First-principles data

DFT (LDA) predicts that orthorhombic CuSnO2 in #74 (remark: not the ground state) has a magnetic moment per atom of 0.00 μB/atom.